Simulation summary

| Formula | Symmetry | Case | Theory | Result |
|---|---|---|---|---|
| silicon | Fd3̄m | ordered alloy with Ge substituting for 1 of 8 Si atoms, P4̄3m Si₇Ge cell, zero net charge, (111)[112̄] shear deformation with all other strains free to relax | DFT-r2SCAN | true shear stress τ at γ = 1.4% 0.82 GPa; true shear stress τ at γ = 3.5% 1.97 GPa; true shear stress τ at γ = 7% 3.75 GPa; true shear stress τ at γ = 10.5% 5.25 GPa; true shear stress τ at γ = 14% 6.43 GPa; true shear stress τ at γ = 17.5% 7.31 GPa |
| aluminum nitride | P6₃mc | ordered alloy with Mg substituting for 1 of 8 Al atoms, WZ structure, P3m1 Al₇MgN₈ cell, charge state q = 0, (101̄0)[1̄21̄0] shear loading, other σij = 0 | DFT-PBEsol | true shear stress τ at γ = 20% 12.3 GPa; true shear stress τ at γ = 21% 12.2 GPa; true shear stress τ at γ = 22.8% 11.9 GPa; true shear stress τ at γ = 24.5% 10.9 GPa |